Calculated properties

AbA–BcB–CaC–BcB–CaC–BcB-stacked 6-layer WSe₂ slab, sites lettered from the bottom, anions in capitals by rev-vdW-DF2 with spin-orbit coupling (remark: not checked against measurements) -> share of the conduction band minimum on layer 5 from the bottom 12 %, share of the conduction band minimum on layer 6 from the bottom 5 %
AbA/CaC/BcB/CaC/AbA/BcB stacking of 6-layer MoS₂, sites lettered from the bottom, anions in capitals by rev-vdW-DF2 with spin-orbit coupling (remark: not checked against measurements) -> share of the conduction band minimum on layer 5 from the bottom 8 %, share of the conduction band minimum on layer 6 from the bottom 1 %